Simulation summary

1. Si(001)-(2×1):H surface with SB steps of the nonrebonded type, bare only at the reaction site, reaction SiHCl3(g) → SiCl3* + H* (dissociative adsorption) at two neighbouring atoms of a step's edge (bare Si and bare Si), 4.73 nm² surface cell: transition-state theory on r2SCAN+rVV10 (remark: this method missed its lab check on barriers; a spin crossing wasn't calculated; its electronic state is in doubt) log₁₀ of the first-order rate constant for reaction from the adsorbed state, in s⁻¹, at 800 °C 10.3, log₁₀ of the first-order rate constant for reaction from the adsorbed state, in s⁻¹, at 1000 °C 10.6
2. hydroxylated (101) surface of α-cristobalite SiO2, 4.9 OH nm⁻², all single silanols, reaction O-Si(SiCl3)Cl2* + H2O → O-Si(SiCl3)Cl(OH)* + HCl (co-reactant's ligand exchange; following O-H* + Si2Cl6 → O-Si(SiCl3)Cl2* + HCl; the grafted Si is bonded to one O of the surface; SiCl3 = trichlorosilyl), 1.63 nm² surface cell: transition-state theory on ωB97M-V//r2SCAN+rVV10 (remark: r2SCAN+rVV10 missed its lab check on barriers) log₁₀ of the first-order rate constant for reaction from the adsorbed state, in s⁻¹, at 300 °C 7.5, log₁₀ of the first-order rate constant for reaction from the adsorbed state, in s⁻¹, at 400 °C 8.2
3. hydroxylated α-Al2O3(0001), with 15.3 bridging OH per nm², reaction O-H* + O-Co(C5H5)* → (O)2Co* + CpH (later ligand exchange; following O-H* + CoCp2 → O-Co(C5H5)* + CpH; the grafted Co is bonded to one O and two OH of the surface), 1.37 nm² cell: transition-state theory on HSE06-D3(BJ)//r2SCAN+rVV10 (remark: r2SCAN+rVV10 missed its lab check on barriers; a spin crossing wasn't calculated; the products lie above the transition state; the reference surface isn't in its lowest form; the surface rearranged as it relaxed) log10 of the rate constant in s⁻¹ from the start of the path at 100 °C -6.7, log10 of the rate constant in s⁻¹ from the start of the path at 200 °C -2.7, log10 of the rate constant in s⁻¹ from the start of the path at 300 °C -0.1, log10 of the rate constant in s⁻¹ from the start of the path at 400 °C 1.8
4. otherwise H-covered 2×1 Ge(001) under an in-plane strain of +1.5%, reaction Cl* + H* → HCl(g) (recombinative desorption; both atoms leave one Ge atom) with both atoms from the first of two neighbouring top atoms that aren't dimerised (GeH-Cl and GeH-H), 2.64 nm² surface cell: transition-state theory on RPBE//r2SCAN+rVV10 (remark: r2SCAN+rVV10 missed its lab check on barriers) log10[k(300 °C)/s⁻¹] -0.1, log10[k(400 °C)/s⁻¹] 2.0, log10[k(500 °C)/s⁻¹] 3.5